ωB97M-V/C-PCM//B3LYP-D4 run on Si-C bond breaking in the Si(OH)3-CH2CH2SiH3 model cluster for SiC or SiCO (etchant: HF, solvent: water), 3 additional explicit H₂O, etchant at 1 mol L⁻¹, associative reaction path (remark: this method missed its lab check; the change with temperature is unreliable) finished: decadic logarithm of the Eyring–Polanyi rate per bond in s⁻¹ at 80 °C with etchant at 1 mol dm⁻³ = -13.6